Simulation summary

| compound | space group | case | method | remark | relaxation volume in charge state 0 [Å³] | slope of the defect formation energy versus biaxial strain in the (001) plane (tensile positive) for charge state 0 [meV/%] | slope of defect formation energy vs. axial tensile strain, uniaxial stress in the [100] direction, q = 0 [meV/%] |
|---|---|---|---|---|---|---|---|
| α-Al2O3 | R-3c | Ge on Al's site next to Si on Al's site, in its lowest form at each charge | DD-r2SCAN | not checked against measurements | 8.3 | -285 | -101 |